Calculated properties

amorphous phase of InGaZnO4 (3 K/ps quench), O atom (bonded to 2 In and 1 Zn; 2.39 Å from the defect) at interstitial H (charge -1; as H on metal; nearest metals Zn at 1.5 Å, Ga at 2.5 Å, Ga at 2.7 Å, In at 2.9 Å and Ga at 3.0 Å) | HSE06 on r2SCAN geometries (remark: such values missed their lab check; a learned potential made the glass; usually not the lowest form at this charge; includes a lasting rearrangement of the glass) | quadrupole coupling C_Q of ¹⁷O: 6.37 MHz